Computed values

Q: What does ωB97M-V/SMD//B3LYP-D4 give for the third transition state in the aqueous oxidation of the Ge-Sn bond of GeF3-SnH3 (a cluster model of GeSn) by HO2⁻ (3 further explicit waters, etchant at 1 mol/L, multistep oxidation; at this point: Ge-O breaks)?
A: The Wiberg bond index of the Ge–Sn bond to the leaving group is 0.85, the IAO charge on the central Ge atom is 1.35 e and the intrinsic atomic orbital (IAO) charge of the departing tin is 0.54 e.